Computed values

compound	case	theory	shortest Cr–Se bond length, q = +2 [Å]	shortest Cr–Se bond length, q = +1 [Å]
rhombohedral InSe	Cr_i center	DD-RSH-CAM	2.68	2.76